Calculations on one H2O molecule in a-Ta₂O₅ (transition state with closest guest–host pair H···O at 1.45 Å, in one cell's bottleneck centred 1.58 Å from the nearest atom of the glass without the guest) with r2SCAN+rVV10 (remark: a learned potential made the glass; bonds of the glass change; for the intact gas, which may also react with the glass; the gas reacts beyond the saddle; one of the path's saddles is unconfirmed, so the barrier may be too low; a lower path may be missing) yield a molecular Bader charge of 0.03 e, a maximum bond length in the molecule of 1.000 Å, a maximum atomic displacement of the glass of 0.78 Å and a glass-network distortion energy ΔE_dist of 2.00 eV.
With HSE06 (relaxed in HSE06), we obtain for chlorine substituting for oxygen in amorphous indium gallium zinc oxide (In:Ga:Zn = 5:1:6) (site: O, original neighbors: Zn 1.94 Å, Zn 1.97 Å, Zn 2.03 Å, In 2.10 Å, Fermi level: CBM, reference states: ½Cl₂ and ½O₂) (remark: a learned potential made the glass; not checked against measurements; one site in one model) a formation energy at charge +1 of 1.39 eV.
With HSE06 on r2SCAN geometries, we obtain for an In atom (neighbours O at 2.13, 2.15, 2.16, 2.17, 2.18 and 2.42 Å; nearest metal Ga at 2.86 Å; 5.12 Å from the defect) at an O vacancy holding one H (charge 0; as H on metal; the missing O was bonded to 1 Ga and 3 Zn; nearest metals Zn at 1.7 Å, Ga at 1.8 Å, Zn at 2.0 Å, In at 3.2 Å and Ga at 3.5 Å) in amorphous indium gallium zinc oxide with an atomic ratio of In:Ga:Zn = 3:2:1 (remark: not checked against measurements; a learned potential made the glass; this method's Ga and In couplings were 30 to 70% too small in two measured radicals; the isotropic part lacks core polarization; this form is never the stable one in HSE06) a ¹¹⁵In isotropic hyperfine coupling constant of 42.2 MHz, a principal value of A(¹¹⁵In) with the smallest magnitude of 38.5 MHz, a ¹¹⁵In A-tensor principal value (middle by absolute value) of 38.9 MHz and a ¹¹⁵In hyperfine coupling tensor principal component (largest in magnitude) of 49.3 MHz.
With r2SCAN + T-matrix and Boltzmann transport, we obtain for O at the N position (O_N) in w-aluminum nitride (1E20 defects/cm3 of charge -1, O relaxes away from the ideal site, no phonon scattering by carriers, direction-averaged) (remark: this method missed its lab check on dopants that give free carriers; the defect's scattering is probably a little low) a reduction in lattice thermal conductivity at 300 K of 65 % and a Δ(1/κ) at 300 K of 5.5 m K/kW.
Calculations on interstitial Pt in WSi2 in I4/mmm with r²SCAN (remark: not checked against measurements; may not be converged with the cell's size) yield an impurity formation energy of Pt with μ_Pt = E_bulk(Pt) of 4.22 eV.
With PBEsol + Boltzmann transport with electron-phonon scattering, we obtain for Li₂AgSn in F4̄3m, no. 216 (remark: the same calculation in r2SCAN missed its lab check on Hall coefficients for a constant mean free path) a normal Hall coefficient at 295 K (low field, negative for n-type conduction) of 2.42 ×10⁻¹⁰ m³/C and a 295 K carrier Hall mobility (phonon scattering only) of 29 cm2/V·s.
With HSE06-D3(BJ)//r2SCAN+rVV10, we obtain for the etch step (*O)SiF3 + Cl2(g) → *OCl + SiClF3(g) (Cl2 breaking the last Si-O back bond; once the site has reacted with 1 HF) on hydroxylated α-quartz SiO₂(0001) (9.7 geminal silanols/nm²) (simulation box with 1.44 nm² in-plane area) (remark: not checked against measurements) an adsorption energy ΔE_ads of the unreacted species (more negative = more strongly bound) of -0.21 eV, a reaction energy from separated reactants to separated products of 1.59 eV, a ΔE_rxn from isolated reactants to adsorbed products (before desorption) of 1.16 eV and a desorption energy of the gas-phase product of 0.43 eV.
Calculations on the gas-phase abstraction Al(CH3)2Cl + CH3 → Al(CH3)2 + CH3Cl with PW6B95-D3(BJ)//ωB97X-D3(BJ) (remark: the same calculation in ωB97M-V missed its lab check on activation energies; the saddle lies below the separated products) yield an enthalpy of activation at 298 K (doublet pathway, from separated reactants) of 134.3 kJ mol⁻¹.
Calculations on a slab model of the tetragonal HfO₂ (100) surface (P42/nmc, free-standing, 8 cation layers) (indices referred to a 3.6 × 3.6 × 5.2 Å cell, 3 O adsorbed as peroxide per 37 Å² surface cell on each side) with r2SCAN+rVV10 (remark: not checked against measurements; it may have no barrier to the lower form; only metastable) yield an effective CN in cation plane 1, counted from the surface of higher vacuum energy of 6.8, an effective CN in cation plane 2, counted from the surface of higher vacuum energy of 7.2, an effective CN in cation plane 3, counted from the surface of higher vacuum energy of 6.8, an effective CN in cation plane 4, counted from the surface of higher vacuum energy of 6.9, an effective CN in cation plane 5, counted from the surface of higher vacuum energy of 6.8 and an effective CN in cation plane 6, counted from the surface of higher vacuum energy of 7.3.
Calculations on the reaction HfCl4 → HfCl3* + Cl* at a full inhibitor layer of acetylacetone (enol) (bound by Hacac + OH* → C5H7O2* + H2O; 2.8 per nm²) on Cu2O(100) with 5.6 bridging OH per nm² (a model of copper's native oxide) (1.43 nm² cell) with rev-vdW-DF2//r2SCAN+rVV10 (remark: not checked against measurements; in the adsorbed product the ligand only bridges to the surface) yield an energy change of reaction from isolated reactants to adsorbed products of -0.50 eV.
With r²SCAN, we obtain for an O atom (bonded to 3 In and 1 Ga; 2.52 Å from the defect) at interstitial H (charge -1; as a hydroxyl; nearest metals Ga at 2.5 Å, Ga at 2.5 Å, In at 2.5 Å, In at 2.6 Å and In at 2.7 Å) in amorphous In-Ga-O with In:Ga = 3:1 (remark: not checked against measurements; a learned potential made the glass; metals trap two of the electrons, and in HSE06 such forms are almost never as stable as charge +1; without the cell's charged background, about 0.2 eV higher per unit of positive charge; with the core hole its sign may differ) an initial-state oxygen 1s core-electron binding energy minus its mean value in the film without defects of -0.02 eV and a defect-induced initial-state shift in the O 1s binding energy of the same atom of -0.13 eV.
With rev-vdW-DF2 on r2SCAN+rVV10 geometries, we obtain for the reaction Si-O + H2O → Si-OH + H-O of one molecule with one Si-O bond in a-Zn₂SiO₄ (attack at Si with 4 O nearest neighbors, breaking a typical 1.66 Å bond to O, which has 2 Si and 1 Zn neighbors and bond angles of 120° and 121° with that bond) (remark: not checked against measurements; a learned potential made the glass; other bonds change too; the search is unsure in glasses with a metal; includes a lasting rearrangement of the glass) a ΔE(free molecule + empty glass → pre-reaction complex) of 0.10 eV.